First-principles data

At the r²SCAN level, Cl substituting Co at the Σ3 (112)[1-10] symmetric tilt GB in Fm3̄m fluorite CoSi₂ (solute on the Co site 1.2 Å away from the interface plane, boundary area of 1.04 nm² per solute atom) (remark: not checked against measurements) shows a solute segregation energy, referenced to a substitutional site in bulk CoSi₂ (negative values favour segregation) of 0.05 eV.